Computed values

amorphous Si$_{40}$C$_{44}$H$_{60}$ (SiC:H, [H] = 42 at.%), reaction Si-CH3 + NH3 → Si-NH2 + CH4 of one molecule with one Si-CH3 bond, arithmetic mean across 3 typical bonds | r2SCAN+rVV10 (remark: this method missed its lab check on reaction energies; the glass is a bond-switching model) | reaction energy (from the free gas and the empty glass, with the by-product removed to the gas, negative if favourable): -0.75 eV
clean TiN(100), reaction Mo(MeCp)(CO)2(NO) → Mo(MeCp)(CO)2(NO)* (between the inhibitors; Mo(MeCp)(CO)2(NO) = dicarbonyl(methylcyclopentadienyl)(nitrosyl)molybdenum) at a full inhibitor layer of bis(dimethylamino)dimethylsilane (bound by SiMe2(NMe2)2 → SiC4H12N* + C2H6N*; 1.1 per nm²), 1.78 nm² surface unit cell | optB88-vdW//r2SCAN+rVV10 (remark: not checked against measurements) | reaction energy (from the separated reactants to the adsorbed products): -1.94 eV
the reaction Si3H8* → SiH3SiHSiH3* + H* on Si-terminated C54-TiSi2(111) precovered with 8.8 Si per nm², 1.36 nm² cell | r2SCAN+rVV10//rev-vdW-DF2 (remark: not checked against measurements) | reaction energy (each species adsorbed separately): -0.89 eV
HI* → H* + I* on Si-terminated NbSi$_{2}$(10$\bar{1}$2) | rev-vdW-DF2 (remark: not checked against measurements) | reaction energy (each species adsorbed separately): -1.76 eV
α-cristobalite SiO$_{2}$(101) with 4.9 Q3 silanols (single Si-OH) per nm², reaction O-GaMe2* + O3 → O-GaMe(CH2-OOOH)* (oxidant's insertion; following O-H* + GaMe3 → O-GaMe2* + CH4; the grafted Ga is bonded to one O and one OH of the surface), surface cell area 1.63 nm² | HSE06-D3(BJ)//r2SCAN+rVV10 (remark: not checked against measurements) | reaction energy (from the separated reactants to the product): -2.14 eV | reaction energy (from the separated reactants to the product, at the best site found): -2.27 eV
surface reaction iPr-amd(ads) + H$_{2}$O$_{2}$(ads) → HiPr-amd(ads) + OOH(ads) on Cu(111), HiPr-amd: N,N'-diisopropylacetamidine, iPr-amd: N,N'-diisopropylacetamidinate | optB88-vdW//rev-vdW-DF2 (remark: not checked against measurements) | reaction energy (each species adsorbed separately): -0.33 eV
amorphous Al$_{2}$O$_{3}$ with an OH coverage of 7.2 nm⁻², etch step *Al + *OH + HF(g) + HF(g) → *Al-F + HF(g) + H2O(g) (HF turning OH into H2O, with a second HF as the proton's relay), surface unit cell of 1.11 nm² | HSE06-D3(BJ)//r2SCAN+rVV10 (remark: not checked against measurements; one patch of a glass that a learned potential made; the surface is metastable, as it has a lower form) | reaction energy (from the separated reactants to the separated products): -0.62 eV | reaction energy (from the separated reactants to the separated products, at the best site found): -0.68 eV | reaction energy (from the separated reactants to the adsorbed products, before desorption): -1.59 eV | desorption energy of both gaseous products: 0.97 eV
the reaction TiCl4* + Al* → TiCl3* + AlCl* on Al-terminated γ-TiAl(110) | r2SCAN+rVV10//rev-vdW-DF2 (remark: this method puts whole depositions too far uphill; the energy of spin polarization is rev-vdW-DF2's; the slab's lower magnetic state isn't used) | reaction energy (each species adsorbed separately): -0.44 eV
step in which adsorbed CH$_{3}$C(C)CH$_{2}$ and adsorbed O react to give adsorbed CH$_{3}$C(C)CH and adsorbed OH on Mo(110) | r2SCAN+rVV10//rev-vdW-DF2 (remark: not checked against measurements) | reaction energy (each species adsorbed separately): 0.54 eV
PFO* → PF* + O* on Rh(211) | optB88-vdW//rev-vdW-DF2 (remark: not checked against measurements) | reaction energy (each species adsorbed separately): -0.37 eV
BOC(CF$_{3}$)(CHC(CF$_{3}$)(O))* → hfac* + B* on the Ir(211) surface, hfac: hexafluoroacetylacetonate | rev-vdW-DF2 (remark: not checked against measurements) | reaction energy (each species adsorbed separately): 0.36 eV
Si(100)-(2×1) with two H per dimer, one on each dimer atom, reaction Si-H* + SnCl4 → Si-SnCl3* + HCl, 1.18 nm² surface unit cell | r2SCAN+rVV10 (remark: not checked against measurements) | reaction energy (from the separated reactants to the separated products): -0.29 eV
the reaction cyclo[CH(SiCl)CHCHCHCH]* → cyclo[CH(Si)CHCHCHCH]* + Cl* on Ru/Si-terminated CsCl-type RuSi(110) | rev-vdW-DF2 (remark: not checked against measurements) | reaction energy (each species adsorbed separately): 0.84 eV
AlN(0001) slab in which three of every four top aluminum atoms carry NH$_{2}$ and the fourth carries NH$_{3}$, reaction N-H* + HfCp2Cl2 → N-Hf(C5H5)2Cl* + HCl (HfCp2Cl2 = dichlorobis(cyclopentadienyl)hafnium), 1.00 nm² surface unit cell | HSE06-D3(BJ)//r2SCAN+rVV10 (remark: not checked against measurements; crowded by its periodic images; the polar slab has an unscreened field) | reaction energy (from the separated reactants to the separated products): 1.27 eV
Rh(CH$_{2}$CHCH$_{2}$)$_{3}$* dissociation to Rh(CH$_{2}$CHCH$_{2}$)$_{2}$(CH$_{2}$CCH$_{2}$)* + H* on Si-terminated RhSi(011), a MnP-type structure indexed with b < a < c | optB88-vdW//rev-vdW-DF2 (remark: this method puts whole depositions too far uphill) | reaction energy (each species adsorbed separately): -1.19 eV
TaBr$_{5}$* → TaBr$_{4}$* + Br* on the Si-terminated TaSi$_{2}$(10$\bar{1}$2) surface | rev-vdW-DF2 (remark: this method puts whole depositions too far uphill) | reaction energy (each species adsorbed separately): -0.83 eV
Si(001)-(2×1), otherwise clean, 1 subsurface Ge atom under the site, reaction SiH2Cl* → SiH2* + Cl* (decomposition of an adsorbed fragment; the group's Cl moves to a surface Si atom that is three or more bonds from its site, and its Si atom bonds to a surface Si atom that is two bonds from its site) at the two atoms of one dimer (Si-SiH2Cl and Si-Cl), surface cell area 2.36 nm² | HSE06-D3(BJ)//r2SCAN+rVV10 (remark: not checked against measurements) | reaction energy (to the product, at the best site found): -0.86 eV
a-Si$_{3}$N$_{4}$ with 4.3 NH$_{2}$/nm² and 4.3 NH/nm², reaction [C4H7O2]* + MoO2Cl2 → Cl* + [C4H7O2]MoO2Cl at a full inhibitor layer of butanoic acid (bound by nPrCOOH + NH2* → C4H7O2* + NH3; 4.3 per nm²), 1.16 nm² surface unit cell | rev-vdW-DF2//r2SCAN+rVV10 (remark: not checked against measurements; its edge-sharing tetrahedra may be unusually reactive; one patch of a glass that a learned potential made; other bonds change too; the slab has a lower form) | reaction energy (from the separated reactants to the separated products): 0.66 eV
elementary step RhCl3* + AlCl2* → AlCl3* + RhCl2* on Al/Rh-terminated RhAl(110) | rev-vdW-DF2 (remark: this method puts whole depositions too far uphill) | reaction energy (each species adsorbed separately): -0.77 eV
the reaction HCO* → CH* + O* on Ni-terminated δ-Ni2Si(100) (axes b < a < c) | RPBE//rev-vdW-DF2 (remark: not checked against measurements) | reaction energy (each species adsorbed separately): 0.05 eV
bond-breaking step that turns adsorbed CHNH$_{2}$ into adsorbed CHNH plus hydrogen adatom on Ni/Si-terminated NiSi(111) | RPBE//rev-vdW-DF2 (remark: not checked against measurements) | reaction energy (each species adsorbed separately): -0.20 eV
amorphous HfO2 with 6.7 OH per nm², reaction imidazole → N2C3H3* + H* (by N-H scission), 1.19 nm² cell | optB88-vdW//r2SCAN+rVV10 (remark: not checked against measurements; one patch of a glass that a learned potential made) | reaction energy (from the separated reactants to the adsorbed products): -0.80 eV
the reaction CH2N* → HCN* + H* on Al/Ni-terminated NiAl(110) | r2SCAN+rVV10//rev-vdW-DF2 (remark: not checked against measurements) | reaction energy (each species adsorbed separately): 0.29 eV
dissociation of adsorbed SiFCH3 into adsorbed SiCH3 and F on W(110) | RPBE//rev-vdW-DF2 (remark: not checked against measurements) | reaction energy (each species adsorbed separately): -0.48 eV